{"formula": "Pd₂Ni₃GeSi₃", "sg": "No. 38", "case": "neutral Si on the Pd site, 36-atom cell, from the pure elements", "xc": "HSE", "remark": "doubtful: it includes the strain energy of another functional's geometry", "defect formation energy [eV]": 2.4}
{"formula": "MgHg3Se4", "sg": "P-43m", "case": "Br substituting for Se, 1 in 16", "xc": "r²SCAN", "substitution energy [eV]": -0.1}
{"formula": "Ga7AlP3As5", "sg": "Cm", "case": "Bi substituting for As (site 4 of 5), 1 in 10", "xc": "TM", "calculated widest gap near the Fermi level [eV]": 0.782, "calculated gap between filled and empty levels [eV]": 0.782}
{"formula": "Co₄Cu", "sg": "No. 139", "case": "neutral Cu vacancy, 25-atom cell", "xc": "GGA-PBEsol", "density of states within about 0.4 eV of the Fermi level [states/eV per atom]": 1.141, "spin polarisation near the Fermi level [%]": -60.72, "net spin moment of the cell [μB]": 31.92, "largest spin moment on one atom [μB]": 1.655}